Calculated properties

formula, symmetry, case, functional, formation energy ΔEf with the Fermi level at the center of the bandgap [eV]
B4 magnesium selenide, -, "hydrogen interstitial defect (H_i), under the most favorable growth conditions for the defect", r²SCAN+rVV10 with HSE06 band edges, 1.89
BiIn3S4, Cc, "nickel at the bismuth position (NiBi), under the most favorable growth conditions for the defect", r²SCAN+rVV10 with HSE06 band edges, 0.63
Li4SrP2, R-3m, "oxygen at the phosphorus position (OP), under the most favorable growth conditions for the defect", r²SCAN with HSE06 band edges, 1.18
ZnWN2, P63/mmc, "carbon at the nitrogen position (CN), equilibrated with the crystal's decomposition phases", r²SCAN with HSE06 band edges, 0.77